DFT results

1. clean W(110) surface, reaction HfI4 → HfI3* + I* at a full inhibitor layer of butylphosphonic acid (bound by BuPO3H2 → PC4H10O3* + ½ H2; 5.4 per nm²), 1.48 nm² slab cell, gas phase at 10 Pa: transition-state theory on r2SCAN+rVV10 (remark: not checked against measurements; from a constrained structure, not a true saddle; the final products' energy is unknown; with estimated vibrations) log10 of the net turnover frequency in s⁻¹ at 150 °C, neglecting competing reactions -91.1, log10 of the net turnover frequency in s⁻¹ at 250 °C, neglecting competing reactions -74.1, log10 of the net turnover frequency in s⁻¹ at 350 °C, neglecting competing reactions -62.5
2. the gas-phase dissociative electron attachment e⁻ + MoO(OEt) → MoO⁻ + OEt: r2SCAN-D4//ωB97X-D3(BJ) (remark: not checked against measurements; a ground state's spin is unsure; a structure keeps a stray imaginary mode) thermochemical threshold E$_{th}$(0 K) 3.47 eV
3. solid W(dmamp)2(NtBu)2, molecular crystal, space group P-1, 2 formula units per primitive cell: rev-vdW-DF2 (remark: this method missed its lab check on differences between like compounds; melting and decomposition are ignored; this method overstates metal-organics' vapor pressures, on average over tenfold; this functional's sublimation energies depend on the pseudopotentials) log10 of the vapor pressure in Pa at 25 °C -4.2, log10 of the vapor pressure in Pa at 100 °C 0.3, log10 of the vapor pressure in Pa at 150 °C 2.4, log10 of the vapor pressure in Pa at 200 °C 4.0, sublimation point at 1 Torr 416 K
4. amorphous InGaZnO4, O atom (bonded to 2 In and 1 Ga; to 2 In, 1 Ga and 1 Zn without the defect; 2.95 Å from the defect) at an O vacancy (charge 0; the missing O was bonded to 2 Ga and 1 Zn; nearest metals Ga at 1.1 Å, Zn at 2.1 Å, Ga at 2.8 Å, Ga at 3.0 Å and Ga at 3.2 Å): HSE06 on r2SCAN geometries (remark: such values missed their lab check; a learned potential made the glass) C_Q(¹⁷O) 3.67 MHz
5. polar o-HfO$_2$ with 6.25% of the cations replaced by Sc and 1.56% of the O sites left vacant as compensation, zero stress, one Hf$_{30}$Sc$_2$O$_{63}$ SQS supercell, coherent switching, oxygen moving across the cation planes, Pbcm pathway: r2SCAN (remark: the same calculation in r2SCAN+rVV10 missed its lab check; real films switch at far lower fields) E$_c$ (intrinsic, max. path slope, forward) 19.0 MV/cm, intrinsic coercive field from max. dE/dP along the path, backward switching 19.0 MV/cm
6. a-In–Ga–Zn–O with cation ratio In:Ga:Zn = 1:3:2, Zn atom (bonded to 4 O at 1.87 to 2.04 Å), pristine, quenched model 5: r2SCAN with semicore states (remark: such values missed their lab check; a learned potential made the glass) ⁶⁷Zn quadrupolar coupling constant C_Q 26.9 MHz
7. inward migration of O at the Mo$_3$Si(110) surface with Si termination, O coverage 1.5 × 10¹⁴ cm⁻², on-surface → subsurface (to 2.15 Å depth), lowest-energy site for each: BEEF-vdW + harmonic transition-state theory on rescaled rev-vdW-DF2 geometries and vibrations (remark: not checked against measurements) log₁₀ k (T = 200 °C, k in s⁻¹) -19.5, log₁₀ k (T = 300 °C, k in s⁻¹) -13.9, log₁₀ k (T = 400 °C, k in s⁻¹) -9.9
8. a-HfO$_2$ with an OH site density of 6.7 sites/nm², tetrakis(ethylmethylamido)hafnium adsorbed on a full inhibitor layer of bis(dimethylamino)dimethylsilane (bound by SiMe2(NMe2)2 + H* → SiC4H12N* + C2H7N; 1.7 per nm²), 1.19 nm² supercell: r2SCAN+rVV10 (remark: not checked against measurements; one patch of a glass that a learned potential made) ΔE$_{ads}$ for the molecularly adsorbed state (negative = stable) -1.03 eV
9. (2×2)-O_hcp/Ru(0001) at θ_O = 0.25, surface Ru atom (bonded to O and 9 Ru, and to 2 C of the adsorbate; 1.0 Å below the adsorbate-free surface's top heavy atom) beside intact adsorbed 3-hexyne, coverage 0.99 × 10¹⁴ cm⁻²: r2SCAN+rVV10 interatomic distance between bonded Ru and O atoms 2.04 Å, smallest bond length d(Ru–Ru) 2.60 Å, longest Ru–Ru bond length 2.84 Å, minimum Ru–C bond distance to the adsorbed species 2.20 Å, maximum bond length r$_{max}$(Ru–C_ads) 2.21 Å
10. gas-phase reaction Ti(CH3CH(CH3)O)4 → Ti(CH3CH(CH3)O)3(CH3) + CH3CHO: rev-vdW-DF2//PBE0-D3(BJ) (remark: not checked against measurements) Δ$_r$H(298 K) 185.2 kJ/mol
11. amorphous Si3N4 with 4.3 NH2 and 4.3 NH per nm², reaction Mo(MeCp)(CO)2(NO) → Mo(MeCp)(CO)(NO)* + CO (Mo(MeCp)(CO)2(NO) = dicarbonyl(methylcyclopentadienyl)(nitrosyl)molybdenum), 1.16 nm² cell: rev-vdW-DF2//r2SCAN+rVV10 (remark: not checked against measurements; its edge-sharing tetrahedra may be unusually reactive; one patch of a glass that a learned potential made; the slab has a lower form) reaction energy from the separated reactants to the adsorbed products 0.18 eV, ΔE$_r$ for non-interacting reactants going to non-interacting products 0.35 eV, by-product desorption energy 0.17 eV
12. wz-AlN:Mg,Ta with 25% Mg and 12.5% Ta as percentages of all cation sites, (0001) thin film under -2% biaxial strain, one quasirandom Al$_{30}$Mg$_{12}$Ta$_6$N$_{48}$ supercell, monodomain state: r2SCAN (remark: not checked against measurements) stiffness coefficient C11 331 GPa, stiffness coefficient C12 147 GPa, stiffness coefficient C13 111 GPa, stiffness coefficient C33 287 GPa, stiffness coefficient C44 84 GPa
13. a single Ru adatom on graphene, unreacted with the surface: PBEsol (remark: the same calculation in r2SCAN+rVV10 missed its lab check) energy released on adsorbing a free atom from vacuum (positive if exothermic) 2.33 eV
14. gaseous Zn(SiCl3)Cl, name: chloro(trichlorosilyl)zinc: binary-encounter-Bethe (BEB) theory on Hartree-Fock orbitals with an ωB97M-V threshold (remark: not checked against measurements) total electron-impact ionization cross section at 12 eV 0.201 Å², total electron-impact ionization cross section at 15 eV 1.82 Å², total electron-impact ionization cross section at 20 eV 5.95 Å², total electron-impact ionization cross section at 30 eV 11.5 Å², total electron-impact ionization cross section at 50 eV 16.0 Å², total electron-impact ionization cross section at 70 eV 16.9 Å²
15. a shorted capacitor of polar (Pca21) Hf0.5Zr0.5O2 (001) between Mo(110) electrodes, 8 cation planes thick, ordered alloy, bcc Mo strained to fit the film, abrupt single-domain model, polarization counted from cubic fluorite, polarized from bottom to top, with one O vacancy between cation planes 3 and 4 from the bottom, on a site that is threefold in the bulk, one per 79 Å², neutral cell: PBEsol on r2SCAN+rVV10 geometries (remark: not checked against measurements; the defect is spread over several sites; includes a change in the film far from the defect) vacancy creation energy referred to O$_2$ at 0 K, with no correction 5.79 eV
16. otherwise hydrogen-covered 4H-SiC(0001), reaction SiH3Cl(g) → SiH3* + Cl* (dissociative adsorption) at two neighbouring top atoms (bare Si and bare Si), 0.98 nm² surface cell: transition-state theory on HSE06-D3(BJ)//r2SCAN+rVV10 (remark: r2SCAN+rVV10 missed its lab check on barriers; a spin crossing wasn't calculated; its electronic state is in doubt) lg(r/s⁻¹) per free surface site, gas → TS, 1 Torr, 1100 °C 3.6, lg(r/s⁻¹) per free surface site, gas → TS, 1 Torr, 1350 °C 3.6, lg(r/s⁻¹) per free surface site, gas → TS, 1 Torr, 1600 °C 3.6, base-10 logarithm of the rate constant (s⁻¹) at 1100 °C, with the adsorbed state as the initial state 11.4
17. RuCl + F⁻ channel of DEA to gaseous RuFCl: B2GP-PLYP-D3(BJ)//ωB97X-D3(BJ) (remark: not checked against measurements) thermochemical threshold E$_{th}$(0 K) 1.48 eV
18. wurtzite GaN (10$\bar{1}$0) slab model (space group P63mc, 6 cation layers, no substrate), 2×1 surface unit cell, area 33 Å², H$_2$O adsorbed on both sides, 2 on each: LDA on r2SCAN+rVV10 geometries (remark: not checked against measurements; sensitive to the arrangement of H) magnitude of the vacuum potential step across the slab 0.00 eV
19. bare, unpassivated (100) TiN, C atom (bonded to 3 H and C; one of 3 alike) of intact adsorbed GaEt3, coverage 0.86 × 10¹⁴ cm⁻²: r2SCAN ΔSCF on r2SCAN+rVV10 geometries (remark: not checked against measurements) initial-state part of the C 1s shift (relative to C bonded to 3 H and C in gaseous GaEt3, after adding the adsorbate-free surface's work function) -0.05 eV
20. bixbyite diindium trioxide [Ia$\bar{3}$, no. 206], Ni on the In site, In site in a shell of 6 O, mean radius 2.18 Å, charge states +1 and 0 with net moments of 0 μB and 1 μB respectively: HISS (remark: a lower electronic state was found; such values missed their lab check) E$_{em}$^vert (e⁻ capture, initial q = +1) 1.17 eV
21. gas-phase reaction Zn(Me-amd)2 → Zn(Me-amd) + Me-amd, Me-amd: N,N'-dimethylacetamidinato: a collision-limit estimate on r2SCAN-D4//PBE0-D3(BJ) (remark: not checked against measurements) log10 of the upper-bound first-order rate constant (s⁻¹) in the high-pressure limit at 200 °C -17.2, log10 of the upper-bound first-order rate constant (s⁻¹) in the high-pressure limit at 300 °C -10.6, log10 of the upper-bound first-order rate constant (s⁻¹) in the high-pressure limit at 400 °C -6.0
22. reaction Sb(SiH$_3$)$_2$(g) + e⁻ → Sb(SiH$_3$)⁺(g) + SiH$_3$(g) + 2e⁻: CCSD(T)//ωB97X-D3(BJ) (remark: not checked against measurements) thermochemical threshold E$_{th}$(0 K) 10.52 eV
23. Cu(100), with half a layer of Cl in fourfold hollows (c(2×2)), surface Cl atom (bonded to 4 Cu; level with the surface's top heavy atom; one of 8 alike): r2SCAN on r2SCAN+rVV10 geometries ground-state Bader charge of Cl -0.53 e, QTAIM charge of Cl in the presence of the core hole, including the hole's charge -0.02 e
24. gas-phase reaction La(NMe2)3 → LaH(NMe2)2 + MeN=CH2: transition-state theory on ωB97M(2)//PBE0-D3(BJ) (remark: not checked against measurements; the saddle lies below the separated products) log10 of the high-pressure-limit rate constant in s⁻¹ at 200 °C -1.7, log10 of the high-pressure-limit rate constant in s⁻¹ at 300 °C 2.1, log10 of the high-pressure-limit rate constant in s⁻¹ at 400 °C 4.7